Simulation summary

| Formula | Space group | Theory | Magnetic moment [μB per atom] |
|---|---|---|---|
| Cl$_4$CoRa | I4$_1$/amd | r²SCAN+U+rVV10 | 0.00 |
| Br$_6$CsW | R3m | r²SCAN+U+rVV10 | 0.12 |
| Hf$_3$N$_4$U | R-3m | r²SCAN | 0.26 |
| N$_2$SbU$_2$ | I4/mmm | r²SCAN | 0.60 |
| KCe2Br8 | P-1 | r²SCAN+U | 0.09 |
| InY$_3$ | Pm-3m | r²SCAN | 0.44 |
| Fe$_6$NiPt$_5$ | Immm | r²SCAN | 1.78 |
| CaAc2TcO6 | P21/c | r²SCAN | 0.00 |
| MnPt$_2$Zn$_2$ | Cmmm | r²SCAN | 0.00 |
| AuMg$_2$Ni | P4/mmm | r²SCAN | 0.00 |
| RbNa2NpBr6 | R3 | r²SCAN+rVV10 | 0.40 |
| FeNi$_5$Pt$_2$ | I4/mmm | r²SCAN | 0.92 |
| Ba$_3$F$_2$N$_5$Ta$_2$ | I4/mmm | r²SCAN | 0.03 |
| VZn$_6$ | Fm-3m | r²SCAN | 0.22 |
| V3Ni2Rh3 | Immm | r²SCAN | 0.00 |
| Ba2GdPaO6 | Fm-3m | r²SCAN | 0.70 |
| Co$_2$Mg$_2$Si | P4/mbm | r²SCAN | 0.00 |
| As$_{12}$Fe$_4$Mg | Im-3 | r²SCAN | 0.00 |
| Cs$_6$P$_4$V | P6$_3$mc | r²SCAN+rVV10 | 0.09 |
| F$_6$GePu | Fm-3m | r²SCAN | 0.00 |
| B$_4$Mg$_3$O$_{16}$V$_5$ | P1 | r²SCAN+U | 0.00 |
| Cl$_8$CrNa$_2$Tl | P2/m | r²SCAN+U+rVV10 | 0.25 |
| CaGdAl3O7 | P21 | r²SCAN | 0.58 |
| IrNi | P4/nmm | r²SCAN | 0.00 |